DFT results

| crystal | symmetry | method | bulk modulus [GPa] |
|---|---|---|---|
| ZrNiGe2 | No. 129 | MACE-MPA-0 (machine-learned potential) | 117 |